| Crystal | Space group | System | Theory | Remark | Result |
|---|---|---|---|---|---|
| Mo2N | I41/amd, No. 141 | free-standing 0.85 nm thick (100) film, conduction along [010] at 300 K, 4 atomic planes thick | RPBE on rescaled r2SCAN geometries | not checked against measurements | ballistic electrical conductance per unit width with a rigid -0.2 eV shift of the Fermi level 9.02 G₀/nm; ballistic electrical conductance per unit width with a rigid -0.1 eV shift of the Fermi level 6.74 G₀/nm; ballistic electrical conductance per unit width with a rigid +0.1 eV shift of the Fermi level 6.38 G₀/nm; ballistic electrical conductance per unit width with a rigid +0.2 eV shift of the Fermi level 7.11 G₀/nm |
| Al3Ir | P63/mmc | free-standing 1.07 nm thick (11-20) film, 5 atomic layers, 300 K, current along [1-100] | DFT-r2SCAN | not checked against measurements | Sharvin conductance per unit width 6.02 G₀/nm; ballistic conductance per unit area 0.437 ×10¹⁵ S/m²; ratio of ballistic conductance per cross-sectional area to that of the bulk 1.87; electrical conductivity normalized to the bulk value for the same constant relaxation time 1.97 |
| TaSi2 | P6222, No. 180 | free-standing 1.75 nm thick (0001) film, conduction along [10-10] at 300 K, 8 atomic planes thick | RPBE on rescaled r2SCAN geometries | not checked against measurements | Sharvin conductance per unit width 10.1 G₀/nm; ballistic conductance per unit area 0.442 ×10¹⁵ S/m²; ratio of ballistic conductance per cross-sectional area to that of the bulk 1.25; electrical conductivity normalized to the bulk value for the same constant relaxation time 0.870 |
| Al2Sc | Fd-3m | free-standing 2.84 nm thick (111) film, 25 atomic layers, both faces Al-terminated and cut 1.64 Å above the next Sc layer, 300 K, current along [10-1] | PBEsol on rescaled r2SCAN geometries | not checked against measurements | ballistic electrical conductance per unit width with a rigid -0.2 eV shift of the Fermi level 17.6 G₀/nm; ballistic electrical conductance per unit width with a rigid -0.1 eV shift of the Fermi level 18.0 G₀/nm; ballistic electrical conductance per unit width with a rigid +0.1 eV shift of the Fermi level 13.5 G₀/nm; ballistic electrical conductance per unit width with a rigid +0.2 eV shift of the Fermi level 12.0 G₀/nm |
| Ru | P63/mmc, No. 194 | free-standing 0.68 nm thick (11-20) film, 5 layers of atoms, upper face decorated with ordered hydrogen adatoms (5 nm⁻²), J ∥ [1-100], T = 300 K | PBEsol on rescaled r2SCAN geometries | not checked against measurements; functionals differ widely on its moments | Sharvin conductance per unit width 6.46 G₀/nm; ballistic conductance per unit area 0.743 ×10¹⁵ S/m²; ratio of ballistic conductance per cross-sectional area to that of the bulk 0.524; electrical conductivity normalized to the bulk value for the same constant relaxation time 0.180; relative contribution of the higher-conductance spin channel to the ballistic conductance 50 %; fraction of the adsorbate-free film's ballistic conductance along the same lattice direction 0.905 |
| IrSi | Pnma | free-standing 0.83 nm thick (101) film, 12 atomic layers, both faces Ir-terminated and cut 0.21 Å above the next Si layer, 300 K, current along [10-1] | PBEsol + non-self-consistent spin-orbit coupling on rescaled r2SCAN geometries | not checked against measurements; functionals differ widely on its moments | ballistic electrical conductance per unit width with a rigid -0.2 eV shift of the Fermi level 2.97 G₀/nm; ballistic electrical conductance per unit width with a rigid -0.1 eV shift of the Fermi level 3.52 G₀/nm; ballistic electrical conductance per unit width with a rigid +0.1 eV shift of the Fermi level 3.98 G₀/nm; ballistic electrical conductance per unit width with a rigid +0.2 eV shift of the Fermi level 4.22 G₀/nm |
| Nb | Im-3m | free-standing 1.17 nm thick (110) film, 5 atomic layers, with 6.4 N atoms/nm² adsorbed in an ordered layer on the top face, 300 K, current along [001] | PBEsol on rescaled r2SCAN geometries | not checked against measurements; functionals differ widely on its moments | Sharvin conductance per unit width 19.8 G₀/nm; ballistic conductance per unit area 1.32 ×10¹⁵ S/m²; ratio of ballistic conductance per cross-sectional area to that of the bulk 0.670; electrical conductivity normalized to the bulk value for the same constant relaxation time 0.520; fraction of the adsorbate-free film's ballistic conductance along the same lattice direction 0.796 |
| NbAs | I41md, No. 109 | free-standing 2.95 nm thick (001) film, non-symmetric slab, 20 layers of atoms, niobium-terminated upper face decorated with ordered fluorine adatoms (8.3 nm⁻²), at 300 K, current parallel to the less resistive <100> axis in the film plane | PBEsol + non-self-consistent spin-orbit coupling on rescaled r2SCAN geometries | not checked against measurements | ballistic electrical conductance per unit width with a rigid -0.2 eV shift of the Fermi level 14.1 G₀/nm; ballistic electrical conductance per unit width with a rigid -0.1 eV shift of the Fermi level 12.0 G₀/nm; ballistic electrical conductance per unit width with a rigid +0.1 eV shift of the Fermi level 6.10 G₀/nm; ballistic electrical conductance per unit width with a rigid +0.2 eV shift of the Fermi level 6.19 G₀/nm |
| Al3Pt2 | P-3m1, No. 164 | free-standing 1.17 nm thick (10-10) film, 10 atomic layers thick, Al-terminated top and bottom, current in the [0001] direction at 300 K | PBEsol + non-self-consistent spin-orbit coupling on rescaled r2SCAN geometries | not checked against measurements | Sharvin conductance per unit width 3.34 G₀/nm; ballistic conductance per unit area 0.222 ×10¹⁵ S/m²; ratio of ballistic conductance per cross-sectional area to that of the bulk 0.730; electrical conductivity normalized to the bulk value for the same constant relaxation time 0.548 |
| Ti | P63/mmc, No. 194 | free-standing 0.23 nm thick (0001) film, 1-atomic-layer slab, [11-20] transport direction, 300 K | RPBE on rescaled r2SCAN geometries | not checked against measurements | ballistic electrical conductance per unit width with a rigid -0.2 eV shift of the Fermi level 5.09 G₀/nm; ballistic electrical conductance per unit width with a rigid -0.1 eV shift of the Fermi level 5.30 G₀/nm; ballistic electrical conductance per unit width with a rigid +0.1 eV shift of the Fermi level 5.10 G₀/nm; ballistic electrical conductance per unit width with a rigid +0.2 eV shift of the Fermi level 5.16 G₀/nm |
| NiSi2 | Fm-3m, No. 225 | free-standing 0.62 nm thick (111) film, slab of 6 atomic planes cleaved to leave Si 0.78 Å above the underlying Ni plane on each face, conduction along [1-21] at 300 K | DFT-r2SCAN | not checked against measurements; magnetic here, unlike the bulk, perhaps spuriously; another spin state competes | ballistic electrical conductance per unit width with a rigid -0.1 eV shift of the Fermi level 4.08 G₀/nm; ballistic electrical conductance per unit width with a rigid +0.1 eV shift of the Fermi level 4.42 G₀/nm |
| RhSi | Pnma, No. 62 | free-standing 0.77 nm thick (010) film, conduction along [100] at 300 K, 5 atomic planes thick | PBEsol + non-self-consistent spin-orbit coupling on rescaled r2SCAN geometries | not checked against measurements; functionals differ widely on its moments | Sharvin conductance per unit width 3.07 G₀/nm; ballistic conductance per unit area 0.309 ×10¹⁵ S/m²; ratio of ballistic conductance per cross-sectional area to that of the bulk 2.62; electrical conductivity normalized to the bulk value for the same constant relaxation time 3.20 |
| Ni2Si | Pnma, No. 62 | free-standing 1.05 nm thick (001) film, slab of 18 atomic planes cleaved to leave Ni 0.64 Å above the underlying Si plane on each face, conduction along [010] at 300 K | RPBE on rescaled r2SCAN geometries | not checked against measurements | Sharvin conductance per unit width 7.28 G₀/nm; ballistic conductance per unit area 0.526 ×10¹⁵ S/m²; ratio of ballistic conductance per cross-sectional area to that of the bulk 0.816; electrical conductivity normalized to the bulk value for the same constant relaxation time 0.635 |
| Cu | Fm-3m, No. 225 | free-standing 1.14 nm thick (110) film, 9 layers of atoms, upper face decorated with ordered chlorine adatoms (5.5 nm⁻²), J ∥ [001], T = 300 K | PBEsol on rescaled r2SCAN geometries | not checked against measurements | Sharvin conductance per unit width 11.9 G₀/nm; ballistic conductance per unit area 0.810 ×10¹⁵ S/m²; ratio of ballistic conductance per cross-sectional area to that of the bulk 0.725; electrical conductivity normalized to the bulk value for the same constant relaxation time 0.548; fraction of the adsorbate-free film's ballistic conductance along the same lattice direction 0.836 |
| MoP | P-6m2 | free-standing 1.13 nm thick (11-20) film, 7 atomic layers, with 5.6 F atoms/nm² adsorbed in an ordered layer on the top face, 300 K, current along [0001] | DFT-r2SCAN | not checked against measurements; magnetic here, unlike the bulk, perhaps spuriously; functionals differ widely on its moments | Sharvin conductance per unit width 7.41 G₀/nm; ballistic conductance per unit area 0.507 ×10¹⁵ S/m²; ratio of ballistic conductance per cross-sectional area to that of the bulk 0.690; electrical conductivity normalized to the bulk value for the same constant relaxation time 0.451; percentage of ballistic conductance carried by majority-spin electrons 55 %; fraction of the adsorbate-free film's ballistic conductance along the same lattice direction 1.10 |
| TiSi2 | Fddd, No. 70 | free-standing 2.98 nm thick (001) film, lattice parameters ordered a < b < c, thickness 14 atomic layers, top face covered with an ordered layer of adsorbed hydrogen at 5.1 atoms/nm², [100] transport at 300 K | PBEsol on rescaled r2SCAN geometries | not checked against measurements | Sharvin conductance per unit width 20.7 G₀/nm; ballistic conductance per unit area 0.540 ×10¹⁵ S/m²; ratio of ballistic conductance per cross-sectional area to that of the bulk 0.803; electrical conductivity normalized to the bulk value for the same constant relaxation time 0.632; fraction of the adsorbate-free film's ballistic conductance along the same lattice direction 0.988 |
| TaN | Fm-3m, No. 225 | free-standing 1.14 nm thick (111) film, 9 atomic layers thick, Ta-terminated top and bottom, current in the [1-21] direction at 300 K | DFT-r2SCAN | not checked against measurements | ballistic electrical conductance per unit width with a rigid -0.2 eV shift of the Fermi level 12.3 G₀/nm; ballistic electrical conductance per unit width with a rigid -0.1 eV shift of the Fermi level 13.9 G₀/nm; ballistic electrical conductance per unit width with a rigid +0.1 eV shift of the Fermi level 14.3 G₀/nm; ballistic electrical conductance per unit width with a rigid +0.2 eV shift of the Fermi level 14.7 G₀/nm |
| Cu2Al3 | P-3m1 | free-standing 0.41 nm thick (11-20) film, 2 atomic layers, 300 K, current along [0001] | RPBE on rescaled r2SCAN geometries | not checked against measurements | ballistic electrical conductance per unit width with a rigid -0.2 eV shift of the Fermi level 3.49 G₀/nm; ballistic electrical conductance per unit width with a rigid -0.1 eV shift of the Fermi level 3.55 G₀/nm; ballistic electrical conductance per unit width with a rigid +0.1 eV shift of the Fermi level 3.64 G₀/nm; ballistic electrical conductance per unit width with a rigid +0.2 eV shift of the Fermi level 3.58 G₀/nm |
| Os | P63/mmc, No. 194 | free-standing 1.08 nm thick (0001) film, 5 layers of atoms, upper face decorated with ordered hydrogen adatoms (7.7 nm⁻²), J ∥ [1-100], T = 300 K | PBEsol + non-self-consistent spin-orbit coupling on rescaled r2SCAN geometries | not checked against measurements | Sharvin conductance per unit width 18.9 G₀/nm; ballistic conductance per unit area 1.36 ×10¹⁵ S/m²; ratio of ballistic conductance per cross-sectional area to that of the bulk 1.25; electrical conductivity normalized to the bulk value for the same constant relaxation time 0.862; fraction of the adsorbate-free film's ballistic conductance along the same lattice direction 0.903 |
| Al3Pd2 | P-3m1, No. 164 | free-standing 3.1 nm thick (0001) film, slab of 30 atomic planes cleaved to leave Al 1.02 Å above the underlying Pd plane on each face, conduction along [1-100] at 300 K | PBEsol + non-self-consistent spin-orbit coupling on rescaled r2SCAN geometries | not checked against measurements | Sharvin conductance per unit width 21.6 G₀/nm; ballistic conductance per unit area 0.543 ×10¹⁵ S/m²; ratio of ballistic conductance per cross-sectional area to that of the bulk 0.958; electrical conductivity normalized to the bulk value for the same constant relaxation time 0.895 |
| WC | P-6m2, No. 187 | free-standing 0.71 nm thick (0001) film, 5 atomic layers thick, W-terminated top and bottom, top side covered with 6.8 ordered F adatoms per nm², current in the [1-100] direction at 300 K | RPBE on rescaled r2SCAN geometries | not checked against measurements | Sharvin conductance per unit width 5.63 G₀/nm; ballistic conductance per unit area 0.610 ×10¹⁵ S/m²; ratio of ballistic conductance per cross-sectional area to that of the bulk 2.22; electrical conductivity normalized to the bulk value for the same constant relaxation time 1.53; fraction of the adsorbate-free film's ballistic conductance along the same lattice direction 1.09 |
| Mo3Si | Pm-3n, No. 223 | free-standing 0.18 nm thick (100) film, 1 atomic layer, both faces Mo/Si-terminated, T = 300 K, current along the more conductive in-plane <100> axis | DFT-r2SCAN | not checked against measurements; partly reconstructed from the ideal cut; magnetic here, unlike the bulk, perhaps spuriously; functionals differ widely on its moments; gapped, so only thermal carriers conduct and the value is very unsure | Sharvin conductance per unit width 0.0854 G₀/nm; ballistic conductance per unit area 0.0361 ×10¹⁵ S/m²; ratio of ballistic conductance per cross-sectional area to that of the bulk 0.0437; electrical conductivity normalized to the bulk value for the same constant relaxation time 0.0356; relative contribution of the higher-conductance spin channel to the ballistic conductance 53 % |
| HfSi2 | Cmcm, No. 63 | free-standing 1.89 nm thick (110) film, [1-10] transport at 300 K, 32-atomic-layer slab with two Si-terminated surfaces, each cleaved 0.38 Å above the underlying Si layer | RPBE on rescaled r2SCAN geometries | not checked against measurements | ballistic electrical conductance per unit width with a rigid -0.2 eV shift of the Fermi level 3.77 G₀/nm; ballistic electrical conductance per unit width with a rigid -0.1 eV shift of the Fermi level 4.19 G₀/nm; ballistic electrical conductance per unit width with a rigid +0.1 eV shift of the Fermi level 3.62 G₀/nm; ballistic electrical conductance per unit width with a rigid +0.2 eV shift of the Fermi level 3.97 G₀/nm |
| Mo | Im-3m, No. 229 | free-standing 1.18 nm thick (111) film, 13 layers of atoms, upper face decorated with ordered fluorine adatoms (5.8 nm⁻²), J ∥ [1-21], T = 300 K | RPBE on rescaled r2SCAN geometries | not checked against measurements | Sharvin conductance per unit width 6.81 G₀/nm; ballistic conductance per unit area 0.443 ×10¹⁵ S/m²; ratio of ballistic conductance per cross-sectional area to that of the bulk 0.366; electrical conductivity normalized to the bulk value for the same constant relaxation time 0.122; fraction of the adsorbate-free film's ballistic conductance along the same lattice direction 0.881 |